First-principles data

InScN₂ in P3m1, No. 156 was studied in PET-OMat-S (machine-learned potential), where its elastic constant C44 equals 48.79 GPa. Within DFT (PBE), ilmenite cadmium titanium oxide in R3̄, No. 148 is found to have a density of 5.681 g/cm³, a mean distance to the nearest neighbour of 1.965 Å, a lattice constant a of 5.295 Å, a lattice constant c of 15.04 Å and a mean distance from the Cd site to its 6 nearest neighbours of 2.343 Å. Experiment gives it a density of 5.8 g/cm³ (ilmenite) and a = 5.234, c = 14.822 Å (ilmenite, powder). Ru4GeSi3 in R3 (+2% biaxial strain in the (0001) plane) was studied in HSE06@PBE (remark: doubtful: the step to a band edge, which was taken from another method's bands, may not hold here), where its calculated smallest direct gap equals 0.347 eV. Within DFT (PBEsol), CuAu-ordered AlGaAs2 in P-4m2 is found to have a volume of 23 Å³ per atom. aluminium niobate in Cmmm, No. 65 was studied in DFT (PBE), where its lattice constant a equals 6.432 Å, its lattice constant b equals 6.585 Å, its lattice constant c equals 2.995 Å, its density equals 4.814 g/cm³, its mean distance to the nearest neighbour equals 1.959 Å and its shortest distance from O to its first shell of neighbours equals 1.941 Å. Within PET-MAD-S 1.6 (machine-learned potential), beta-Ge3N4 in P63/m (+0.75% biaxial strain in the (0001) plane) is found to have an energy relative to the unstrained cell of 1.762 meV/atom and a mean in-plane stress, positive in tension of 3.035 GPa. Within PBE+D3(BJ), AlB₃N₃P in Cm, No. 8 (remark: doubtful: it includes the strain energy of another functional's geometry) is found to have an energy of formation of -0.7 eV per atom. BaLiAgGeSe₄ in I4̄, No. 82 (ε_[001] = +1%, uniaxial) was studied in optB88-vdW, where its calculated smallest direct gap equals 0.694 eV. Within rSCAN, PbFCl-type yttrium oxide chloride is found to have a calculated smallest direct gap of 5.639 eV. LuNi₅Sn in Pnma, No. 62 was studied in DFT (PBE), where its calculated gap between filled and empty bands at the mesh's k-points, which can be wider than the band gap (0 if under 0.1 eV) equals 0.00 eV. caesium arsenide in Fm3̄m, No. 225 (at 2 gigapascals) was studied in DFT (PBE) (remark: doubtful), where its mean electronic relative permittivity equals 9.006 and its long-wavelength refractive index (mean over directions) equals 3.001. Mn₂SeTe in P6̄m2, No. 187 (biaxially strained by +1.2% in the (0001) plane) was studied in DFT (PBEsol), where its net moment equals 0.0 μB per atom. wurtzite aluminium nitride was studied in B3LYP, where its calculated smallest direct gap equals 6.011 eV. Experiment gives AlN (P63mc) a band gap of 5.9 eV (wurtzite, 300 K). Al4PAs3 in P3m1 was studied in GFN1-xTB (tight binding) (remark: without LO-TO splitting), where its top optical phonon equals 414 cm⁻¹. Within r2SCAN meta-GGA, Ga₃Al₅As₈ in P3m1, No. 156 (P3m1-ordered, unlike-pair fraction 12%) is found to have a calculated band gap of 1.3 eV. LuScSi₂O₇ in C2, No. 5 was studied in SevenNet-0 (machine-learned potential), where its volume equals 12 Å³ per atom.